DFT results

- monoclinic Mg2Rh3In5 (C2/c, monoclinic): r²SCAN resistivity × MFP, worst axis 43.9 ×10⁻¹⁶ Ω m²